Computed values

ordered GaP0.25As0.5Sb0.25 (No. 25); PET-OMat-S (machine-learned potential); arithmetic mean of the Voigt and Reuss shear moduli: 36.88 GPa; Hill-averaged Young's modulus: 91.11 GPa; Poisson's ratio (Voigt–Reuss–Hill average): 0.235; Vickers hardness predicted by an empirical model: 5.569 GPa; polycrystalline longitudinal elastic wave velocity v_l: 4.646 km s⁻¹; aggregate shear-wave velocity V_S: 2.734 km s⁻¹
gray arsenic; DFT-PBE; arithmetic mean of the Voigt and Reuss shear moduli: 27.05 GPa; Hill-averaged Young's modulus: 65.69 GPa; second-order elastic constant C11: 128.4 GPa; second-order elastic constant C12: 37.31 GPa; second-order elastic constant C13: 25.79 GPa; second-order elastic constant C33: 25.57 GPa; vs expt.: Young's modulus = 39 GPa, C11 = 130 GPa (trigonal, single crystal, 298 K), C12 = 19.7 GPa (α-As), C13 = 64.3 GPa (trigonal, single crystal, 298 K), C33 = 59.1 GPa (α-As)
ordered TiIn0.25Al0.75 (No. 65); PET-OMAD-S (machine-learned potential); arithmetic mean of the Voigt and Reuss shear moduli: 62.30 GPa; Hill-averaged Young's modulus: 157.0 GPa; Poisson's ratio (Voigt–Reuss–Hill average): 0.260; polycrystalline longitudinal elastic wave velocity v_l: 6.269 km s⁻¹; aggregate shear-wave velocity V_S: 3.569 km s⁻¹; Debye temperature from elastic wave velocities: 464.6 K
ordered SnTe0.5S0.5 (No. 123); DFT-r2SCAN; arithmetic mean of the Voigt and Reuss shear moduli: 29.05 GPa; Hill-averaged Young's modulus: 72.72 GPa; second-order elastic constant C11: 87.15 GPa; second-order elastic constant C12: 51.11 GPa; second-order elastic constant C13: 8.21 GPa; second-order elastic constant C33: 129.8 GPa